First-principles data

Formula & Case & Theory & Remark & Shortest bond length Ti-Si [Å] & Longest bond length Ti-Si [Å] & Bond length Ti-I (to the adsorbate) [Å] \\
\hline
bare C54-TiSi2(001) & surface Ti atom (bonded to 8 Si, and to I of the adsorbate; 0.1 Å above the adsorbate-free surface's top heavy atom; one of 2 alike) beside reacted SiH2I2 (split into SiH2 (on Si and Ti) and 2 × I (on Ti)), coverage 0.64 per nm² & r2SCAN+rVV10 & the thin slab distorts; the surface is metastable, as it has a lower form; other products may be lower & 2.62 & 2.89 & 2.66 \\